First-principles data

compound, system, method, remark, "log10 of the net rate per site in s⁻¹, ignoring competing reactions (250 °C)", "log10 of the net rate per site in s⁻¹, ignoring competing reactions (400 °C)", "log10 of the net rate per site in s⁻¹, ignoring competing reactions (550 °C)"
bare (110) face of tungsten, "reaction MoCl5 → MoCl4* + Cl* at a full inhibitor layer of aniline (bound by aniline → C6H6N* + ½ H2; 2.7 per nm²), 1.48 nm² cell, gas at 10 Pa", transition-state theory on rev-vdW-DF2//r2SCAN+rVV10, "not checked against measurements; from a constrained structure, not a true saddle; its electronic state is in doubt; other bonds change too; the inhibitors move aside, over an unknown barrier; the product can fall back, so it assumes a further step that takes 1 s; with estimated vibrations", -0.8, -0.4, -0.1